{"formula": "O interstitial near the amorphous La2O3/amorphous SiO2 interface", "case": "5.3 Å into the amorphous La2O3 from interface 1, bonded to 3 La + 1 O at charge +2, bonded to 4 La at charge -2", "xc": "r2SCAN", "remark": "one site in one model; a metastable level in HSE06; includes a wider rearrangement of the stack; the same calculation in HSE06 missed its lab check", "trap energy ET − EV for the 0/-1 transition, with respect to the a-La2O3 valence band [eV]": 1.20}